Within r2SCAN, a neutral oxygen vacancy defect in scheelite strontium tungstate (O-rich regime) is found to have an energy of formation with atoms fixed at their unrelaxed positions of 5.92 eV and a net moment change of 0.0 Bohr magnetons.

A neutral lithium vacancy defect in half-Heusler LiInSn (F-43m) (Li-rich regime) was studied in r2SCAN, where its energy of formation with atoms fixed at their unrelaxed positions equals 0.56 eV.

A neutral hafnium vacancy defect in ordered Hf0.5Zr0.5Au (P4mm) (Hf-rich regime) was studied in r2SCAN, where its energy of formation with atoms fixed at their unrelaxed positions equals 3.53 eV.

A neutral selenium vacancy defect in příbramite (copper antimony diselenide) (Se-rich chemical potential, lattice site 4c, frac. coords. [0.38, 0.25, 0.6]) was studied in r²SCAN+rVV10, where its energy of formation with atoms fixed at their unrelaxed positions equals 2.61 eV and its net moment change equals 0.0 Bohr magnetons.

Within r2SCAN, a neutral molybdenum vacancy defect in ordered W0.25Mo0.75 (R-3m) (Mo-rich regime) is found to have an energy of formation with atoms fixed at their unrelaxed positions of 3.36 eV and a net moment change of 0.0 Bohr magnetons.

Within r2SCAN, a neutral niobium vacancy defect in Nb3B3C (Cmcm) (Nb-rich chemical potential, lattice site 4c, frac. coords. [0, 0.05, 0.25]) is found to have an energy of formation with atoms fixed at their unrelaxed positions of 3.55 eV and a net moment change of 0.0 Bohr magnetons.

Within r2SCAN, a neutral molybdenum vacancy defect in MoAlB MAB phase (Mo-rich regime) is found to have an energy of formation with atoms fixed at their unrelaxed positions of 3.28 eV and a net moment change of 0.0 Bohr magnetons.

Within r2SCAN, a neutral Ag vacancy in MgAg2In (Fm-3m) (Ag-rich) is found to have an energy of formation with atoms fixed at their unrelaxed positions of 0.29 eV and a net moment change of 0.0 Bohr magnetons.

Within r²SCAN+rVV10, a neutral silver vacancy defect in AgZn2AlTe4 (I-42m) (Ag-rich regime) is found to have an energy of formation with atoms fixed at their unrelaxed positions of 1.05 eV.

Within r2SCAN, a neutral aluminum vacancy defect in ordered Ga0.5Al0.5N (Pmc2_1) (Al-rich regime) is found to have an energy of formation with atoms fixed at their unrelaxed positions of 10.17 eV and a net moment change of 3 Bohr magnetons.

Within r2SCAN, a neutral platinum vacancy defect in L12 ZrPt3 (Pt-rich regime) is found to have an energy of formation with atoms fixed at their unrelaxed positions of 2.34 eV and a net moment change of 0.0 Bohr magnetons.

A neutral calcium vacancy defect in Ca3Pt2Ga2 (Pbcm) (8e site (0.36, 0.61, 0.6), under Ca-rich conditions) was studied in r2SCAN, where its energy of formation with atoms fixed at their unrelaxed positions equals 2.71 eV and its net moment change equals 0.0 Bohr magnetons.